Calculated properties

1. Ti5Sn2H8 (I4/mmm): r²SCAN net magnetization 0.00 μB/atom
2. BaLa2Au2ZnSb4 (I-42d): r2SCAN+rVV10 net magnetization 0.00 μB/atom
3. NaAgIn2Se4 (R3m): r2SCAN+rVV10 net magnetization 0.00 μB/atom
4. LaGaN2 (Pmmn): r²SCAN net magnetization 0.00 μB/atom
5. K2SrBeI4Br2 (C2/c): r²SCAN net magnetization 0.00 μB/atom
6. SrIn2SnO6 (R3): HSE06 net magnetization 0.00 μB/atom
7. ordered ZnGe0.5Si0.5As2 (P2221): HSE06 net magnetization 0.00 μB/atom
8. Mg4FeO5 (P21/m): r2SCAN+U net magnetization 0.00 μB/atom
9. Rh2SiP2Te (P21): HSEsol net magnetization 0.00 μB/atom
10. ruthenium diboride (Pmmn): r²SCAN net magnetization 0.00 μB/atom
11. Cu2HfTe3 (Cc): HSE06 net magnetization 0.00 μB/atom
12. Be5GeAs2Se4 (P-4m2): r2SCAN+rVV10 net magnetization 0.00 μB/atom
13. trifluorosulfonium tetrafluoroborate (P31): HSE06+D3 net magnetization 0.00 μB/atom
14. Sr3PbO4 (I-43m): r²SCAN net magnetization 0.00 μB/atom
15. K2BiNi2V3O12 (I41/acd): r2SCAN+U net magnetization 0.00 μB/atom
16. CaRhAl4 (Pmma): r²SCAN net magnetization 0.00 μB/atom
17. KNa4Ca4(AsO4)4F (I4/m): r²SCAN net magnetization 0.00 μB/atom
18. LiNO3 (R-3c): rev-vdW-DF2 net magnetization 0.00 μB/atom
19. Rb2PbGe (C2): r2SCAN+rVV10 net magnetization 0.00 μB/atom
20. TlGa2I3 (P21/m): r2SCAN+rVV10 net magnetization 0.00 μB/atom
21. Hf2ON2 (P1): r2SCAN+rVV10 net magnetization 0.00 μB/atom
22. ordered K2Te1.5S1.5 (P1): r2SCAN+rVV10 net magnetization 0.00 μB/atom
23. La8(N3)N4F11 (C2/m): r2SCANh net magnetization 0.00 μB/atom
24. Na3VF6 (Ia-3): HSE06 (remark: the magnetic order is undecided) net magnetization 0.20 μB/atom
25. MgZnS2 (Cmmm): HSE06 net magnetization 0.00 μB/atom
26. Sr3FeVReO9 (P4mm): r²SCAN net magnetization 0.00 μB/atom
27. Na2SnSCl2 (Imm2): r2SCAN+rVV10 net magnetization 0.00 μB/atom
28. LaGaO (Cmcm): r²SCAN net magnetization 0.00 μB/atom
29. BaCd2Zn2Se4S (P-4m2): r2SCAN+rVV10 net magnetization 0.00 μB/atom
30. Rh2O3(II)-type indium oxide: r2SCANh net magnetization 0.00 μB/atom
31. RhSn3 (Cmce): r²SCAN net magnetization 0.00 μB/atom
32. Sc2PdGe3 (P63/mmc): r²SCAN net magnetization 0.00 μB/atom